Simulation summary

GGA-PBEsol gives PdPt$_{5}$Ti$_{4}$ [P4/mmm] a calculated VBM–CBM gap of 0.0 eV. r²SCAN gives Ga$_{2}$In$_{3}$Sb$_{5}$ [C2/m] a calculated VBM–CBM gap of 0.0 eV. HSE gives Ti3V3MoCo [Fmmm] a calculated VBM–CBM gap of 0.0 eV. DFT-LDA gives Ga$_{2}$InN$_{6}$Sc$_{3}$ [Amm2] (+2% biaxial strain in the (001) plane) a calculated VBM–CBM gap of 0.2 eV. DD-r2SCANH gives F$_{3}$P [P6$_{3}$] (at 4 GPa) a calculated VBM–CBM gap of 10.2 eV. r2SCANh predicts that SbNO [I212121] has a calculated VBM–CBM gap of 2.4 eV. HSE gives ZrSi3C4 [Amm2] a calculated VBM–CBM gap of 1.7 eV. GGA-PBEsol gives BeCu2ZrS4 [I-42m] a calculated VBM–CBM gap of 1.2 eV. HSE predicts that Al3CoNi [P3m1] (on the lattice of Al3NiPt) has a calculated VBM–CBM gap of 0.0 eV. HSE predicts that Fe$_{3}$Ir$_{2}$Ni$_{3}$Pt$_{4}$ [P2/m] (on the lattice of Fe3Co2Pt4Ni3) has a calculated VBM–CBM gap of 0.0 eV. HSE predicts that Pb$_{4}$Si$_{3}$Sn$_{5}$ [P3m1] has a calculated VBM–CBM gap of 0.0 eV. HSE gives Cr2Se2ClI [Pmm2] (+2% biaxial strain in the (001) plane) a calculated VBM–CBM gap of 1.0 eV. vdW-DF2 predicts that LuMn$_{2}$Sn$_{2}$ [I4/mmm] (remark: not the ground state) has a calculated VBM–CBM gap of 0.0 eV. vdW-DF-cx gives PtRu$_{4}$ [Immm] (on the lattice of Ru4Ni) a calculated VBM–CBM gap of 0.0 eV. HSE gives MgCu2HfSe4 [I-4] a calculated VBM–CBM gap of 2.6 eV. HSE gives Au$_{2}$CuP [P4/mmm] a calculated VBM–CBM gap of 0.0 eV.